[TM] TlCdCl3 (space group Imma), Se substituting for Cl (site 2 of 2), 1 in 18: calculated gap between the highest occupied and lowest unoccupied levels = 0.457 eV